Simulation summary

MnFe3Al4 [I4/mmm], gap: HSE06, wavelength: 193, period: 100, width: 30, height: 150
functional: an index that was given by hand
remark: with an index that was given by hand
ER of the wire-grid polarizer (WGP) at 193 nm: 21.5 dB
wire grid polarizer transmission (193 nm): 34 %
optical constant n of the film at a wavelength of 193 nm: 1.74
extinction coefficient k of the film at 193 nm: 2.61

CaMg4Zn [Pmma]
functional: DFT (PBEsol)
bulk modulus K: 37 GPa

Cd2P4SiSn [I-4]
functional: r2SCAN meta-GGA
r2SCAN-BTE κl ∥ a at 300 K: 12.66 W/mK
b-axis κl at T = 300 K obtained by solving the BTE with the r²SCAN functional: 12.66 W/mK
κL,c(300 K) from DFT (r2SCAN) + phonon BTE: 11.05 W/mK
thermal-conductivity-weighted median phonon mean free path at 300 K from r2SCAN BTE calculations: 418.9 nm
average LTC at 300 K excluding isotope scattering, from r2SCAN Boltzmann transport calculations: 12.47 W/mK
4-phonon to total scattering rate ratio for heat-carrying modes (phonon BTE, r2SCAN, 300 K): 11.1 %

C4Hf4Zr [I4/m]
functional: the Boltzmann equation for a metal (on r2SCAN's electron-phonon coupling, with PBEsol's spin-orbit correction)
r2SCAN electron mean free path at 300 K, including any spin-orbit correction: 10.7 nm
resistivity due to phonon scattering at 300 K, calculated with the r2SCAN functional and any correction for spin-orbit interaction: 24.29 μΩ cm
r2SCAN resistivity of a square wire of width 8 nm at 300 K, including any spin-orbit correction: 42.1 μΩ cm
Drude relaxation time at 300 K (r2SCAN, with any spin-orbit correction): 18.2 fs
ratio of the largest to the smallest principal resistivity: 1.01
electrical resistivity due to phonon scattering at 300 K along the least resistive direction: 24.18 μΩ cm

ReScSi [Pnma]
functional: r2SCAN meta-GGA
ratio of the second-largest to the largest principal plasma energy: 0.98
solar absorptance of a flat surface: 49 %
daylight transmittance at a film thickness of 10 nm: 22 %
negative of the ratio of the real to the imaginary part of the permittivity at 633 nm: 0.00
optical reflectance for 633 nm light: 48 %
reflectance difference between polarizations at 633 nm: 8 points

O7SnV2 [Pa-3]
functional: HSE06 hybrid DFT
cell volume per atom: 16.8 A^3/atom

Cu3ErS3 [R-3]
functional: HSE06 with independent particles, at long wavelengths
zero-frequency IPA birefringence from the HSE06 band structure: 0.097
HSE06 independent-particle refractive index in the long-wavelength limit: 2.67

Sr2Ga2TaSbO10 [P2/c]
functional: HSE06 hybrid DFT
calculated electronic band gap: 4.57 eV